DFT results

clean GaAs(001)-c(4×4)β, reaction H2Se(g) → SeH* + H* (dissociative adsorption) at the two atoms of one dimer (bare As and bare As), the dimer is the middle one of its block, 1.28 nm² cell by transition-state theory on RPBE//r²SCAN+rVV10 (remark: r2SCAN+rVV10 missed its lab check on barriers) → log10 of the gas-surface reaction rate in s⁻¹ per free site at a reactant gas pressure of 1 Torr and 400 °C -6.5, log10 of the gas-surface reaction rate in s⁻¹ per free site at a reactant gas pressure of 1 Torr and 550 °C -4.8, log10 of the gas-surface reaction rate in s⁻¹ per free site at a reactant gas pressure of 1 Torr and 700 °C -3.6